First-principles data

- rhombohedral Pu3MnNa4Se8 in #166: r2SCAN+rVV10 mean Bader charge (Na) 0.86 e, mean Bader charge (Mn) 1.22 e, mean Bader charge (Pu) 1.77 e, mean Bader charge (Se) -1.24 e
- HfPd9In2 in P4/mmm: r²SCAN formation energy -0.6 eV per atom
- C1b RhMnSb: r²SCAN electrons per atom (filled shells, Sb 5p) 3.6, band centre from the Fermi level (filled shells, Sb 5p) -3.64 eV
- Sc2MgPd in P4/mmm: r²SCAN formation energy -0.4 eV per atom
- La5CO4 in I4/m: r²SCAN states at the Fermi level 0.36 per eV per atom
- triclinic C10H12O4N2 in #2: r2SCAN+rVV10 gap slope with pressure -138 meV/GPa, calculated gap slope with log volume 2.18 eV, calculated least direct gap slope with log volume 2.26 eV, hydrostatic bulk modulus 15.8 GPa
- rhombohedral Mn7Cr2Zr3 in #166: r²SCAN mean Bader basin volume (Zr) 16.2 Å³, mean Bader basin volume (Cr) 15.3 Å³, mean Bader basin volume (Mn) 16.2 Å³
- hexagonal AlZnTi4O2 in #187: r²SCAN states at the Fermi level 0.36 per eV per atom